Computed values

| Formula | Case | Functional | Remark | Al 2p core-level binding energy referenced to the a-Si3N4 VBM (calibrated against one experimental line) [eV] |
|---|---|---|---|---|
| SiO2 on the Si3N4 substrate | added Al atom (bonded to 3 N at 1.75 to 1.81 Å; 1.8 Å into the amorphous Si3N4 from the interface) at a Si dangling bond (backed by three N) with Al in place of the Si (charge 0; 1.8 Å into the amorphous Si3N4 from the interface) in a stack | HSE06 ΔSCF | atoms' shifts narrowly missed their lab check; one small model of the interface | 73.28 |